First-principles data

[DD-r²SCANH] MgGa2Se2Te2 (space group C2): computed largest energy gap near the Fermi level = 2.640 eV, computed electronic gap between occupied and empty levels = 2.640 eV
[r²SCAN] CaRu2P2 (space group I4/mmm), substitutional magnesium on the calcium site, 1 in every 5 substituted: lattice parameter a = 4.044 Å, lattice constant c = 9.643 Å, avg. dopant–NN distance (16 neighbors) = 3.118 Å, per-atom volume change ΔV/V0 = -2.195 %
[AM05] Pt3Ni4Al7 (space group P4/mmm): density of states within about 0.4 eV of the Fermi energy = 0.415 states/eV per atom
[HSE] TiCo2Al3(1 1 0) slab (space group P4/mmm), 6.0 Å thick: work function φ = 4.36 eV
[GGA-PBEsol] YTlGeBr6, (11-20) thin film, thickness: approx. 14 Å, indexing: ordered cell, substitution: I for outermost Br: E_vac − E_CBM = 3.33 eV
[MACE-MPA-0 (machine-learned potential)] RbKAg2Te2 (space group P-3m1): mean atomic volume = 34.8 Å³/atom
[DFT-LDA] IrIn2O6 (space group P42/mnm), (001) surface, 19.7 Å film: net magnetization = 0.00 μ_B/atom
[HSE12s] Ta5Co(1 0 0) slab (space group C2/m), 9.6 Å thick (remark: doubtful: the cells may be in different spin or electronic states, so their differences needn't come from the stated change): density of states within about 0.2 eV of the Fermi energy = 0.632 states/eV per atom
[MACE-MPA-0 (machine-learned potential)] AlB2-type TiB2 (space group P6/mmm), Li substituting for Ti, 1 in 8: substitutional energy = 3.13 eV
[r²SCAN+rVV10] Y3Pd2Zn (space group P4/mmm), substitutional lithium on the palladium site, 1 in every 8 substituted: substitutional energy = 1.81 eV
[GGA-PBEsol] Sc2SiGeO7 (space group P21): orientationally averaged effective hole mass (harmonic average) = 1.725 mₑ, Sc2Si2O7–Sc2Ge2O7 mixing energy (P21/c endmembers as reference) = 5.274 meV/atom
[GGA-PBEsol] SrPb2V2O8 (space group R-3m): mean atomic volume = 14.1 Å³/atom
[r²SCAN] CuI2Br(0 0 1) slab (space group P2_1/m), 10.3 Å thick: average nearest-neighbor distance ⟨dNN⟩ = 2.494 Å, separation of the film's two opposite outermost atomic planes = 9.058 Å, shortest interatomic distance d_min = 2.398 Å
[GGA-PBEsol] Ca4ZnAl (space group P4/mmm): density of states within about 0.2 eV of the Fermi energy = 0.759 states/eV per atom, shear modulus (VRH average) = 17.03 GPa, Hill-averaged Young's modulus = 42.26 GPa, elastic stiffness coefficient c11 = 49.97 GPa, elastic stiffness coefficient c12 = 12.67 GPa, elastic stiffness coefficient c13 = 21.75 GPa
[HSE] cubic Rb3Bi(1 1 0) slab, 9.5 Å thick: average nearest-neighbor distance ⟨dNN⟩ = 3.742 Å, separation of the film's two opposite outermost atomic planes = 7.293 Å, shortest interatomic distance d_min = 3.630 Å
[r²SCAN] MgLaCuZn (space group F-43m), neutral magnesium vacancy, 32-atom simulation cell: density of states within about 0.4 eV of the Fermi energy = 0.511 states/eV per atom